Calculated properties

Calculations on the model's only W atom bonded to seven W and two O in the electrode in a stack of W/a-Al2O3/W junction with (110)-oriented electrodes with PBEsol on r2SCAN geometries (remark: atoms' shifts narrowly missed their lab check; one small model of the interface; the stack has a lower, rebuilt form) yield a W 4f binding-energy shift without final-state screening, taking the mean line inside the electrode as zero of 0.50 eV.